First-principles data

When Mo5Ni (space group C2/m) is calculated with DFT (PBEsol), the mean atomic volume is 14.7 Å³ per atom.
When tetragonal ordered TiGe0.5Si0.5O4 (space group #82) is calculated with r2SCAN meta-GGA, the ΔE_f is -2.77 eV atom⁻¹.
We ran DFT (PBEsol) on hexagonal Co4PtCu (space group #174) and found that its mass per unit volume is 11.97 g/cm^3, its mean NN distance is 2.506 angstrom, its lattice constant a is 4.385 angstrom, its lattice constant c is 4.118 angstrom and its ⟨d⟩ from the Pt site to its 12 NNs is 2.541 angstrom.
When trigonal ordered La3MnIn0.5Ga0.5S7 (space group #143) (FM state) is calculated with r2SCAN+rVV10, the total magnetic moment per atom is 0.42 Bohr magnetons per atom.
We ran r2SCAN+rVV10 on β-SnS (space group #63) (+1.6% strain along [010], no Poisson relaxation) and found that its median optical transition energy is 2.913 eV, its strain energy is 0.859 meV/atom and its tension-positive uniaxial stress is 0.794 GPa.
When cubic Ag6PO5Br (space group #216) is calculated with MACE-MPA-0 (machine-learned potential) (remark: without LO-TO splitting), the highest-frequency Γ mode without LO–TO splitting is 913 cm^-1.
When orthorhombic Au3Cu (space group #59) is calculated with DFT (PBEsol), the electronic density of states near the Fermi level (within about 0.2 eV) is 0.307 states/eV per atom.
When monoclinic WCu2Al8 (space group #12) (in the unit cell of WMo2Al8) is calculated with r2SCAN meta-GGA, the mean NN distance is 2.640 angstrom and the ⟨d⟩ from the Cu site to its 11 NNs is 2.742 angstrom.
We ran HSE06 hybrid DFT on LaNbP2 (space group R-3m) (on the lattice of LaHfP2) and found that its theoretical band gap is 0.00 eV.
We ran r2SCAN meta-GGA on orthorhombic Pb3HgSe2Te2 (space group #38) and found that its mean atomic volume is 32.3 Å³ per atom.
We ran r2SCAN meta-GGA on tetragonal Ag5FCl4 (space group #139) (biaxially strained by +2.4% in the (001) plane) and found that its lattice strain Δd/d_0 of the (001) planes is -2.100 %.
We ran HSE06+D3 on C5H4N2O3S2 (space group P-1) (at 4 GPa) and found that its theoretical minimum vertical band gap is 3.127 eV.